compound & symmetry & functional & remark & net magnetization [μB/atom] \\
\hline
Cs$_5$SnAs$_2$P & P2$_1$/c, no. 14 & r²SCAN+rVV10 & - & 0.00 \\
Gd$_2$Po$_4$O$_{11}$ & C2/c, no. 15 & r²SCAN & the magnetic order is undecided & 0.00 \\
NH$_4$PbF$_3$ & R3c, no. 161 & optB86b-vdW & - & 0.00 \\
PbHfO3 & R-3 & HSE06 & - & 0.00 \\
Ba$_3$Al$_8$SnTe$_{16}$ & C2, no. 5 & r²SCAN & - & 0.00 \\
titanium dioxide & C2/m, no. 12 & r²SCAN & - & 0.00 \\
Hg$_2$GeTe$_4$ & I$\bar{4}$, no. 82 & r²SCAN+rVV10 & - & 0.00 \\
Be2Si5N8 & P21/m & r²SCAN & - & 0.00 \\
Hf11C8Cl6 & P3m1 & r²SCAN & - & 0.00 \\
Be$_2$VN$_3$ & Cmc2$_1$, no. 36 & HSEsol & - & 0.00 \\
Mg$_2$VN$_2$ & P$\bar{3}$m1, no. 164 & r²SCAN & - & 0.00 \\
tetragonal CrB & I41/amd & r²SCAN & the magnetic order is undecided & 0.00 \\
TiGe$_2$N$_4$ & R$\bar{3}$m, no. 166 & HSE06+D3 & - & 0.00 \\
Ru$_2$Ge & Pnma, no. 62 & r²SCAN & - & 0.00 \\
tin monoxide & P2$_1$3, no. 198 & r²SCAN+rVV10 & - & 0.00 \\
Fe$_4$B$_6$O$_{13}$ & Cm, no. 8 & r²SCAN+U & the magnetic order is undecided & 0.00 \\
PdCu$_3$ & I4/mmm, no. 139 & r²SCAN & - & 0.00 \\
Na$_2$PdS$_2$ & Cmc2$_1$, no. 36 & PBEsol & - & 0.00 \\
Sr$_2$ScGaO$_5$ & Ima2, no. 46 & r²SCAN & - & 0.00 \\
TiVC2 & P4/mmm & r²SCAN & - & 0.00 \\
Ga$_4$As$_4$H$_4$IBr$_3$ & Pm, no. 6 & r²SCAN+rVV10 & - & 0.00 \\
ZrNb$_2$N & P4/nmm, no. 129 & r²SCAN & - & 0.00 \\
russellite bismuth tungstate & - & r²SCAN & - & 0.00 \\
Be$_2$SnSiP$_4$ & P$\bar{4}$m2, no. 115 & r²SCAN & - & 0.00 \\